Computed values

Q: What does DFT-r2SCAN give for Cr6PdPtN2 (space group Fm-3m) (remark: doubtful: the cell and its end members may not have kept one structure)?
A: The energy of mixing from Cr3PtN and Cr3PdN in the Pm-3m structure is -0.568 meV/atom.